Simulation summary

RPBE//rev-vdW-DF2 run on the reaction Zn(C2H5)* + H* → Zn* + C2H6* on Ru(0001) precovered with 11.8 O per nm², 1.02 nm² cell (remark: this method puts whole depositions too far uphill) finished: surface reaction energy ΔE, each adsorbate in its own cell = 0.13 eV
optB88-vdW//rev-vdW-DF2 run on the reaction NH3* → NH2* + H* on Mo(110) precovered with 7.1 NH per nm², 1.12 nm² cell (remark: not checked against measurements; the layer rearranges into a lower form than its reference; the layer has a lower arrangement that the search missed; the search may have missed a lower arrangement of the layer) finished: surface reaction energy ΔE, each adsorbate in its own cell = -0.82 eV